[DFT (PBEsol)] SmAl3(BO3)4 [R32]: f → unoccupied band transition energy within Hubbard-I = 7.8 eV
[DFT (PBEsol)] ZnHo6S4 [#63]: f → unoccupied band transition energy within Hubbard-I = 5.6 eV
[DFT (PBEsol)] SnTbO3Cl [#12]: f → unoccupied band transition energy within Hubbard-I = 4.6 eV
[DFT (PBEsol)] Tm(SeO3)F [P21/c]: f → unoccupied band transition energy within Hubbard-I = 7.3 eV